{"formula": "4H-SiC", "sg": "P6_3mc", "case": "nearest-neighbor F_{i}–Si_{C} pair, at a cubic (k) C lattice site, total spin moment 0 μB in the +3 charge state and 1 μB in the +2 charge state", "xc": "DD-r2SCAN", "remark": "one charge is never the lowest (negative U); from an extrapolated curve; such barriers missed their lab check, and real ones can be far lower", "Marcus barrier for electron capture in charge state +3 [eV]": 0.14, "Eb (Marcus), hole capture, q = +2 [eV]": 0.03}